{"formula": "SrNiGa3", "sg": "I4mm", "case": "(100) surface, 8.5 Å film", "xc": "r2SCAN meta-GGA", "DOS within ~0.2 eV of E_F [states/eV per atom]": 0.581}
{"formula": "Ni3Sn", "sg": "P63/mmc", "case": "Fe substituting for Sn, 1 in 6", "xc": "DFT-LDA", "DOS within ~0.4 eV of E_F [states/eV per atom]": 0.951, "spin polarisation near the Fermi level [%]": -11.85, "total magnetic moment per cell [μB]": 4.51, "largest single-site spin moment (m_max) [μB]": 2.894}
{"formula": "Mg3 O8 Sn5", "sg": "Cmm2, no. 35", "case": "sheet, 1L", "xc": "r2SCAN+D3(BJ)", "cleavage energy E_cl [J m-2]": 0.33}
{"formula": "LaPtAuAl2", "case": "(100) film, about 9 Å thick (on the ordered crystal's own axes), with Cd for the outermost Al", "xc": "HSEsol", "theoretical energy band gap [eV]": 0.00}
{"formula": "TlCuMnSe2", "sg": "I-4m2", "case": "neutral Cu vacancy, 25-atom cell", "xc": "optB88-vdW", "remark": "not the ground state", "theoretical ε(lowest unoccupied) − ε(highest occupied) [eV]": 0.000}
{"formula": "V3Mo", "sg": "Fm-3m", "case": "(110) surface, 8.5 Å film", "xc": "r2SCAN meta-GGA", "surface energy per unit area [J m-2]": 2.69}
{"formula": "(010)-oriented Hf1 In2 O7 Si1 surface", "sg": "Cm, no. 8", "case": "slab thickness = 13.2 Å", "xc": "HSE06 hybrid DFT", "ionization potential (IP) [eV]": 7.82}
{"formula": "In3GaBi4", "sg": "P-43m", "xc": "HISS", "DOS within ~0.4 eV of E_F [states/eV per atom]": 0.325}
{"formula": "Ca1 Se8 Y6", "sg": "Fm-3m, no. 225", "case": "neutral point defect V_Y, 60-atom host supercell", "xc": "DFT (PBEsol)", "remark": "doubtful", "DOS within ~0.4 eV of E_F [states/eV per atom]": 0.328}
{"formula": "(100)-oriented Ag1 Au2 Ge1 Sr1 surface", "sg": "Imm2, no. 44", "case": "slab thickness = 8.8 Å", "xc": "r2SCAN+D3(BJ)-ATM", "surface energy per unit area [J m-2]": 1.00}
{"formula": "CSn2Pb", "sg": "Pmn21", "xc": "HSE06 hybrid DFT", "DOS within ~0.4 eV of E_F [states/eV per atom]": 0.346}
{"formula": "VRe2O8", "sg": "P-3m1", "xc": "r2SCAN+rVV10", "total magnetic moment per atom [Bohr magnetons per atom]": 0.27}